DFT results

Compound	Case	Method	Remark	ΔE_seg from a substitutional site in bulk TiSi2 (negative = attractive) [eV]
Mn substituting for Si at the coincidence interface of C54 TiSi2(001) with Si-terminated 3C-SiC(111)	substituting on the most compressed Si site, one solute atom per 0.59 nm², matched at 3:7 surface cells, rotated by 10.7°, SiC strained by 1.6% and 1%, with a the shortest axis and c the longest	r2SCAN meta-GGA	not checked against measurements; an idealized interface, with no sites tried inside the SiC	-1.25
As on the Si site at the (131) twin boundary in C54 TiSi2	substituting for Si 0.4 Å from the boundary plane, one solute atom per 0.73 nm², with a the shortest axis and c the longest	r2SCAN meta-GGA	not checked against measurements	-0.02